Computed values

Q: What does r2SCAN+rVV10+SOC give for the (010) MgCdZn3Te5 surface [Cm] (4.4-Å-thick slab) (remark: doubtful: it includes the strain energy of another functional's geometry)?
A: The surface energy is 0.35 J/m2.

Task: estimate the GGA-PBEsol result for the (100) YbCeSe3 surface [Cmcm] (4.0-Å-thick slab).
Answer: surface energy 0.57 J/m2

Q: What does r²SCAN give for the (11-20) SrMgCu2Zn2 surface [P-3m1] (8.6-Å-thick slab)?
A: The surface energy is 1.01 J/m2.

Task: estimate the r²SCAN result for the (010) surface of CoPt3Ni2 [Cmmm] (17.0 Å film) (remark: doubtful: it includes the strain energy of another functional's geometry).
Answer: surface energy 2.21 J/m2